GaN (10-10) surface, bare before adsorption, with 4.1 × 10¹⁴ H atoms/cm² adsorbed, 0.99 nm^2 surface supercell
functional: r2SCAN+rVV10
remark: from a provisional projection
mean ICOHP of the intact back bonds to N before the modification (surface Ga bonded to 1 H of the added atoms): -6.69 eV
mean ICOHP of the intact back bonds to N after the modification (surface Ga bonded to 1 H of the added atoms): -5.20 eV

initially clean (100) surface of ZrN after 2.4 N per nm² have each been replaced by 2 O, 0.84 nm^2 surface supercell
functional: r2SCAN+rVV10
remark: a rebuilt layer, which a real surface needn't reach; from a provisional projection
mean ICOHP of the intact back bonds to N before the modification (surface Zr bonded to 1 O of the added atoms): -3.42 eV
mean ICOHP of the intact back bonds to N after the modification (surface Zr bonded to 1 O of the added atoms): -3.65 eV